DFT results

- wurtz-stannite HgCu2SiSe4, Cr_Cu: DD-RSH-CAM transition level above valence band (+1/0) 1.34 eV, transition level below conduction band (+1/0) 0.11 eV
- CuGePS (No. 160), F_S: HSE06 transition level above valence band (+1/-1) 0.46 eV, transition level below conduction band (+1/-1) 0.19 eV
- cubic CsGeBr3, v_Br: HSE06 (remark: By its imaginary polar vibration the perfect crystal would distort at 0 K, and these numbers are for the undistorted form) transition level above valence band (+1/-1) 0.66 eV, transition level below conduction band (+1/-1) 0.21 eV
- Sn2BeMgAs4 (No. 82), v_Mg: DD-RSH-CAM transition level above valence band (0/-2) 0.72 eV, transition level below conduction band (0/-2) 0.62 eV
- Nb2NiRuSn2 (I-42d), C on Sn's site: DD-RSH-CAM transition level above valence band (+4/+3) 0.04 eV, transition level below conduction band (+4/+3) 0.25 eV
- VMgCuO4 (No. 63), vanadium on the Mg site: r²SCAN with HSE06 band edges (remark: further charges may be stable) transition level above valence band (+2/+1) 0.52 eV, transition level below conduction band (+2/+1) 2.12 eV, transition level above valence band (+1/0) 1.43 eV, transition level below conduction band (+1/0) 1.21 eV
- HgNa4P2 (No. 166), Hg_P: HSE06 (remark: further charges may be stable) transition level above valence band (+1/0) 0.92 eV, transition level below conduction band (+1/0) 0.67 eV, transition level above valence band (0/-1) 1.54 eV, transition level below conduction band (0/-1) 0.04 eV
- AlPd2Hf2Sb (No. 122), H_i: HSE06 (remark: further charges may be stable) transition level above valence band (+1/-1) 0.61 eV, transition level below conduction band (+1/-1) 0.08 eV
- PtNa2Se2 (No. 36), Pt_Na, site at 0 0.06 0, multiplicity 4, Wyckoff letter a: HSE06 transition level above valence band (+1/0) 0.79 eV, transition level below conduction band (+1/0) 1.04 eV, transition level above valence band (0/-1) 1.14 eV, transition level below conduction band (0/-1) 0.69 eV
- Ba3Sr3Sb2N2 (P63/mmc), Mn on Sr's site: r²SCAN+rVV10 with HSE06 band edges (remark: further charges may be stable) transition level above valence band (+2/+1) 0.13 eV, transition level below conduction band (+2/+1) 1.21 eV, transition level above valence band (+1/0) 0.21 eV
- In3PO4 (No. 173), In_i: HSE06 transition level above valence band (+1/-1) 0.93 eV, transition level below conduction band (+1/-1) 0.25 eV
- type-II clathrate Ge, P_Ge, site at 0.12 0.12 0.12, multiplicity 8, Wyckoff letter a: r²SCAN with HSE06 band edges (remark: further charges may be stable) transition level above valence band (+1/0) 1.40 eV, transition level below conduction band (+1/0) 0.02 eV; vs measured: Ge (phase not stated): defect level below the conduction band 0.012 eV (for P, 50 to 200 K, donor, electrical measurement)
- wurtzite ZnO (No. 186), Cl_O: r²SCAN with HSE06 band edges (remark: further charges may be stable) transition level above valence band (+1/0) 2.49 eV
- TaZn2N3 (No. 36), Fe_Zn: r²SCAN with HSE06 band edges transition level above valence band (+2/+1) 0.11 eV
- polar orthorhombic HfO2 (No. 29), Cu_i: r²SCAN with HSE06 band edges (remark: further charges may be stable) transition level above valence band (+3/+2) 0.75 eV
- Ba2Zr7O16 (R-3), Nb on Zr's site, site 3a at 0 0 0: r²SCAN with HSE06 band edges transition level above valence band (+1/0) 4.43 eV, transition level below conduction band (+1/0) 0.99 eV, transition level above valence band (0/-1) 4.81 eV, transition level below conduction band (0/-1) 0.62 eV, transition level above valence band (-1/-2) 5.13 eV, transition level below conduction band (-1/-2) 0.29 eV
- GaYBa2Te5 (No. 36), v_Y: r²SCAN+rVV10 with HSE06 band edges transition level above valence band (+1/-2) 0.73 eV, transition level below conduction band (+1/-2) 0.35 eV, transition level above valence band (-2/-3) 0.84 eV, transition level below conduction band (-2/-3) 0.24 eV
- Ca2LaNbO6 (Pc), Li on Ca's site, site 2a at 0.23 0.25 0.75: r²SCAN with HSE06 band edges transition level above valence band (+2/+1) 0.92 eV, transition level below conduction band (+2/+1) 4.18 eV
- PoO2 (No. 225), Ta_Po: r²SCAN with HSE06 band edges (remark: further charges may be stable) transition level above valence band (+1/0) 2.58 eV
- wurtzite CdSe (No. 186), Cr_Cd: DD-RSH-CAM transition level above valence band (+1/0) 0.23 eV, transition level below conduction band (+1/0) 1.87 eV; vs measured: CdSe (P63mc): defect level above the valence band 0.64 eV (for Cr, single donor (0/+))
- BaTiO3 (Amm2), interstitial O: HSE06 (remark: further charges may be stable; By its imaginary polar vibration the perfect crystal would distort at 0 K, and these numbers are for the undistorted form) transition level above valence band (+1/0) 0.68 eV, transition level below conduction band (+1/0) 3.23 eV, transition level above valence band (0/-2) 2.83 eV, transition level below conduction band (0/-2) 1.09 eV
- defect chalcopyrite Al2ZnSe4, Al_i: r²SCAN with HSE06 band edges transition level above valence band (+1/-1) 3.11 eV, transition level below conduction band (+1/-1) 0.19 eV
- MoN2 (P63/mmc), N vacancy: DD-RSH-CAM transition level above valence band (+1/0) 0.11 eV, transition level below conduction band (+1/0) 1.35 eV, transition level above valence band (0/-1) 0.42 eV, transition level below conduction band (0/-1) 1.05 eV, transition level above valence band (-1/-2) 1.18 eV, transition level below conduction band (-1/-2) 0.29 eV
- β-PbTeO3, Sb_Te: DD-RSH-CAM transition level above valence band (+3/+1) 1.04 eV, transition level below conduction band (+3/+1) 3.55 eV, transition level above valence band (+1/-1) 2.16 eV, transition level below conduction band (+1/-1) 2.43 eV